r²SCAN gives Li3Mg2NpO6 (C2/m, monoclinic) an E(VB) − E(VB−1) in the spin channel of the valence-band maximum of 0.50 eV and an energy offset to the valence-band maximum of the other spin channel of 1.89 eV.
r2SCAN+rVV10 shifted to the HSE06 gap gives RbCdScCl6 (P-31c) a refractive index extrapolated to infinite wavelength of 1.69, a high-frequency relative permittivity of 2.86, a refractive index at 589 nm of 1.72, a long-wavelength birefringence of 0.018, a birefringence at a wavelength of 589 nm of 0.021 and a constringence of 34.
r2SCAN+rVV10 predicts that C8H7Cl2NO (P2_1/c, monoclinic) has a Vzz at the O nucleus of -14.9 ×10²¹ V/m², an EFG asymmetry parameter η at the O site of 0.28, an absolute value of the nuclear quadrupole coupling constant of oxygen of 9.21 MHz, a highest-frequency O NQR line of 2.72 MHz, a Vzz at the N nucleus of -7.59 ×10²¹ V/m² and an EFG asymmetry parameter η at the N site of 0.38.
r²SCAN predicts that Gd3GaN (Pm-3m) has an average QTAIM atomic volume of Gd of 19.8 Å^3, an average QTAIM atomic volume of Ga of 37.4 Å^3 and an average QTAIM atomic volume of N of 14.0 Å^3.